According to r²SCAN+D3(BJ), the (110) face of Fr<sub>2</sub>Se<sub>3</sub> (space group Cmc2<sub>1</sub>) (6.5 Å film) has an EA of 2.16 eV. According to TM, the (11-20) surface of CsAuF6 (space group R-3m) (16.1 Å film) has an EA of 6.06 eV. According to r²SCAN+rVV10, the (110) face of HgPb<sub>2</sub>Br<sub>4</sub> (space group C2/m) (12.7 Å film) has an EA of 3.90 eV. At the HSE level, the (100) face of Ca<sub>2</sub>CdAsBi (space group Cmc2<sub>1</sub>) (4.5 Å film) shows an EA of 3.34 eV. According to GGA-PBEsol, the (010) surface of RbC (space group Pnma) (11.7 Å film) has an EA of 0.72 eV. At the GGA-PBEsol level, the (10-11) surface of HfAuN (space group R-3m) (12.1 Å film) (remark: doubtful: the cells may differ in a second way, such as a distortion that only some of them made, so their differences needn't come from the stated change) shows an EA of 4.47 eV. At the v2-sregTM level, the (110) face of Ca<sub>4</sub>AuSnN<sub>2</sub> (space group Amm2) (5.7 Å film) shows an EA of 2.58 eV. At the r²SCAN level, the (001) face of Mg<sub>4</sub>VO<sub>5</sub> (space group I4/m) (8.5 Å film) (remark: not the ground state) shows an EA of 1.41 eV. According to revTPSS, the (110) face of silver metaborate (space group I-42d) (4.9 Å film) has an EA of 3.74 eV. According to r²SCAN, the (11-20) face of CsAcTe<sub>2</sub> (space group R-3m) (7.2 Å film) has an EA of 2.36 eV. At the r²SCAN level, the (100) face of Cs<sub>2</sub>PbCl<sub>2</sub>At<sub>2</sub> (space group I4/mmm) (14.1 Å film) shows an EA of 2.59 eV. At the GGA-PBEsol level, the (100) face of CdHg<sub>2</sub>Zn<sub>2</sub>Te<sub>5</sub> (space group I-4m2) (6.7 Å film) shows an EA of 3.98 eV.